Computed values

We ran PBEsol on phosphorus on the ruthenium site at the prism-plane a-type edge dislocation in Ru in P6_3/mmc (Burgers vector 1/3⟨11-20⟩, line along [0001], glide plane (1-100), one defect per 8.5 Å of line) and found that its distance from P to its nearest atom (in the bulk) is 2.61 Å and its Löwdin charge of P (in the bulk) is -0.14 e.